r²SCAN predicts that Bi8Cu7S15 in Pm has a volume of 23.4 Å³/atom.
the study of a defect (r²SCAN+rVV10, against HSE06's band edges) gives H(i) in Ba3ScBi3 in Cmce a defect's formation energy in mid-gap, under the growth that favours it of 1.03 eV.
r²SCAN+rVV10 gives the (010) face of V2Se9 in C2/c a surface energy of 0.16 J/m2.
r²SCAN predicts that hexagonal OsB has a volume of 10.3 Å³/atom.
r²SCAN+rVV10 predicts that BaSr2La2YTe6 in P-4m2 has a volume of 35.1 Å³/atom.
r²SCAN predicts that V4ZnSi7 in C2/c has a net magnetic moment of 0.00 μB/atom.
PBEsol gives LiCa3YMg3S8 in R-3m a calculated band gap of 2.22 eV.
HSE06 predicts that ZrSnO3 in P21/c has a calculated least direct gap of 3.15 eV, a calculated band gap with spin-orbit coupling of 3.00 eV, a density of 6.02 g/cm³ and an energy above competing phases of 44 meV/atom.
r²SCAN predicts that CaCu4P2 in P42/mnm has a volume of 14.2 Å³/atom.
r²SCAN gives VW4Bi in P4/nmm a density of 15.23 g/cm³, an energy above competing phases of 98 meV/atom, a cohesive energy of 6.44 eV/atom and a states at Fermi level of 0.41 per eV per atom.
r²SCAN predicts that MnFeCo2Ni2GaGe in P-4m2 has a shear modulus of 82 GPa and a Young's modulus of 212 GPa.
r²SCAN predicts that Na8UO6 in R-3 (remark: the magnetic order is undecided) has a largest atomic moment of 1.69 μB, a magnetisation of 0.11 T and a lead of parallel spins over the best other order of 0.0 meV per magnetic atom.
r²SCAN predicts that the (10-10) face of ScAg3In2 in P-62m has a surface energy of 0.68 J/m2.
r²SCAN predicts that TiSn2O6 in P42/mnm has a bulk modulus of 217 GPa.
r²SCAN+rVV10 predicts that KBaSr8Cu9P9 in R3m has an exfoliation energy of 35.6 meV/Å² and an exfoliation energy without the dispersion term of 28.7 meV/Å².
HSE06 predicts that CaMg3CdTe5 in P21 has a calculated band gap of 3.06 eV.
r²SCAN+rVV10 gives CdBeS2 in Pna21 a volume of 18.9 Å³/atom.
PBEsol predicts that SrZn15S16 in Pm has a volume of 19.9 Å³/atom.
the study of a defect (r²SCAN, against HSE06's band edges) gives N(O) in Tl2Si2O5 in Fm-3m a defect's formation energy in mid-gap, under the growth that favours it of 3.07 eV.
r²SCAN+rVV10 gives Mg6SbAsN2 in Pmma a shear modulus of 75 GPa and a Young's modulus of 176 GPa.
r²SCAN+rVV10 gives Au2SiS3 in Cc a volume of 20.9 Å³/atom.
r²SCAN predicts that SrThPd6 in P4/mmm has a shear modulus of 48 GPa and a Young's modulus of 125 GPa.
r²SCAN gives Ba5Au6 in Cmmm a bulk modulus of 36 GPa.
In the lab, IrTe2 (P-3m1) shows a density of 10.3 g/cm³ (X-ray density). PBEsol gives trigonal IrTe2 a density of 10.39 g/cm³, an energy above competing phases of 37 meV/atom and a states at Fermi level of 0.58 per eV per atom.
r²SCAN+D4 gives LiOH in P4/nmm an exfoliation energy of 17.8 meV/Å² and an exfoliation energy without the dispersion term of 12.0 meV/Å².
r²SCAN predicts that Ti2NiCu3Al2 in Pn-3m has a root-mean-square Fermi velocity of 4.05 10⁵ m/s.
r²SCAN+U gives MnTiO4 in P4/m a density of 3.81 g/cm³ and an energy above competing phases of 52 meV/atom.
r²SCAN+rVV10 gives InGaAs2 in Pmc21 a net magnetic moment of 0.00 μB/atom.
HSE06 with spin-orbit coupling gives KNbO2 in P63/mmc a calculated band gap of 1.83 eV.
r²SCAN+rVV10 gives wurtz-stannite Li2CdGeS4 a shear modulus of 18 GPa and a Young's modulus of 47 GPa.
r²SCAN+rVV10 gives InAs5O9 in P-3 a formation energy of -1.28 eV/atom.
r²SCAN+rVV10 predicts that CaBi2S4 in R-3m has a volume of 25.4 Å³/atom.